## MgPd2In3 (Cmcm, #63)
r²SCAN results
mean Bader charge on magnesium atoms: 1.57 e
mean Bader charge on palladium atoms: -1.12 e
mean Bader charge on indium atoms: 0.22 e

## SrNiIrAs2 (I-4m2)
r²SCAN results
mean Bader charge on strontium atoms: 1.42 e
mean Bader charge on nickel atoms: 0.18 e
mean Bader charge on iridium atoms: -0.62 e
mean Bader charge on arsenic atoms: -0.49 e

## CaFe(SO4)2 (C2/m, #12)
r2SCAN+U results
mean Bader charge on calcium atoms: 1.71 e
mean Bader charge on iron atoms: 1.62 e
mean Bader charge on sulfur atoms: 4.12 e
mean Bader charge on oxygen atoms: -1.44 e

## La2P4O13 (C2/c, #15)
r²SCAN results
mean Bader charge on lanthanum atoms: 2.34 e
mean Bader charge on phosphorus atoms: 3.89 e
mean Bader charge on oxygen atoms: -1.56 e

## Sc4CSe2S (P2/m)
r²SCAN results
mean Bader charge on scandium atoms: 1.67 e
mean Bader charge on carbon atoms: -2.31 e
mean Bader charge on selenium atoms: -1.40 e
mean Bader charge on sulfur atoms: -1.59 e

## KLaMgBr6 (P-31c, #163)
r2SCAN+rVV10 results
mean Bader charge on potassium atoms: 0.86 e
mean Bader charge on lanthanum atoms: 2.03 e
mean Bader charge on magnesium atoms: 1.72 e
mean Bader charge on bromine atoms: -0.77 e

## KLaTe2 (R-3m, #166)
r2SCAN+rVV10 results
mean Bader charge on potassium atoms: 0.80 e
mean Bader charge on lanthanum atoms: 1.76 e
mean Bader charge on tellurium atoms: -1.28 e

## CuMgMn3O8 (Cm, #8)
r2SCAN+U results
mean Bader charge on copper atoms: 1.22 e
mean Bader charge on magnesium atoms: 1.76 e
mean Bader charge on manganese atoms: 1.99 e
mean Bader charge on oxygen atoms: -1.12 e

## Cs2IBr7 (I4/mmm)
r2SCAN+rVV10 results
mean Bader charge on cesium atoms: 0.90 e
mean Bader charge on iodine atoms: 0.78 e
mean Bader charge on bromine atoms: -0.37 e

## MgMnV(PO4)2F2 (P-1)
r2SCAN+U results
mean Bader charge on magnesium atoms: 1.78 e
mean Bader charge on manganese atoms: 1.63 e
mean Bader charge on vanadium atoms: 2.35 e
mean Bader charge on phosphorus atoms: 3.90 e
mean Bader charge on oxygen atoms: -1.50 e
mean Bader charge on fluorine atoms: -0.79 e

## La3Rh7Sb4 (C2/m, #12)
r²SCAN results
mean Bader charge on lanthanum atoms: 1.52 e
mean Bader charge on rhodium atoms: -0.65 e
mean Bader charge on antimony atoms: -0.01 e

## TbPtSn (P-62m)
r²SCAN results
mean Bader charge on terbium atoms: 1.63 e
mean Bader charge on platinum atoms: -1.70 e
mean Bader charge on tin atoms: 0.07 e

## Ca6Ag5Si (Cmmm, #65)
r²SCAN results
mean Bader charge on calcium atoms: 1.34 e
mean Bader charge on silver atoms: -1.22 e
mean Bader charge on silicon atoms: -1.93 e

## V12IrGa3 (Pmmm, #47)
r²SCAN results
mean Bader charge on vanadium atoms: 0.49 e
mean Bader charge on iridium atoms: -2.42 e
mean Bader charge on gallium atoms: -1.16 e

## ErPd2Si2 (I4/mmm, #139)
r²SCAN results
mean Bader charge on erbium atoms: 1.71 e
mean Bader charge on palladium atoms: -0.84 e
mean Bader charge on silicon atoms: -0.01 e

## CaYPtCu (F-43m, #216)
r²SCAN results
mean Bader charge on calcium atoms: 1.31 e
mean Bader charge on yttrium atoms: 1.65 e
mean Bader charge on platinum atoms: -2.01 e
mean Bader charge on copper atoms: -0.96 e